DFT results

Crystal  Space group  System  Method  Remark  Mean atomic volume [Å³ per atom]
tetragonal scandium tantalate (ScTaO4)  I-4m2, No. 119  uniaxially strained by -3% along [100]  AM05  -  13.0
rhombohedral Zr3Ge3N8  R3, No. 146  (0001)-plane biaxial strain: -1%  DFT-r2SCAN  -  12.6
tetragonal Mn2CoAu  P4/mmm, No. 123  -  DFT-PBEsol  not the ground state  13.6
orthorhombic FeCoNi2  Pmm2, No. 25  uniaxially strained by -0.5% along [001]  MACE-MPA-0 (machine-learned potential)  -  11.2